Ti2TaNbGe4As4 [I4mm]; TM; E_f -0.63 eV/atom
Sr2Al4Te5Se3 [P1]; GGA-PBEsol; E_f -0.97 eV/atom
Pb2AuI7 [P-1]; DFT-LDA (remark: doubtful: it includes the strain energy of another functional's geometry); E_f -0.70 eV/atom
YZrSb [P4/nmm]; r2SCAN+rVV10 (remark: doubtful: it includes the strain energy of another functional's geometry); E_f -0.98 eV/atom
MgGa5 [P-62m]; AM05; E_f -0.04 eV/atom
Ag2Ga2TeS3 [C2]; r²SCAN; E_f -0.55 eV/atom
Pd3TeS5 [Cm]; LAK (remark: doubtful: it includes the strain energy of another functional's geometry); E_f -0.19 eV/atom
TaW3 [Cmcm]; r²SCAN; E_f -0.09 eV/atom
In6AlP5As2 [R3m]; DFT-LDA (remark: doubtful: it includes the strain energy of another functional's geometry); E_f -0.25 eV/atom
HfV3 [Fm-3m]; PET-MAD-S 1.6 (machine-learned potential); E_f 0.19 eV/atom
YRuSi [P4/nmm]; r²SCAN; E_f -0.90 eV/atom
Cs2PuBr6 [P-3m1]; PET-OMat-S (machine-learned potential); E_f -1.80 eV/atom; vs measured: Cs2PuBr6 (Fm-3m): formation enthalpy -1697.4 kJ/mol (single crystal, 298.15 K)